Calculated properties

Q: What does HSE06 give for the S(O)-Sr(Hf) associate in monoclinic hafnium(IV) oxide in P2_1/c?
A: The binding energy of the complex (positive if bound) for (S(O)–Sr(Hf))²⁺ from S(O)⁴⁺ + Sr(Hf)²⁻ is 2.95 eV, the binding energy of the complex (positive if bound) for (S(O)–Sr(Hf))⁰ from S(O)²⁺ + Sr(Hf)²⁻ is 1.69 eV and the binding energy of the complex (positive if bound) for (S(O)–Sr(Hf))²⁻ from S(O)⁰ + Sr(Hf)²⁻ is 0.51 eV.